Q: What does r²SCAN+rVV10 give for Co2NiPt3Cu6 intermetallic (space group #12)?
A: The calculated Eg is 0.00 eV.